We ran r2SCAN on Hf₂CS₂ [P-3m1] and found that its B0 is 44 GPa.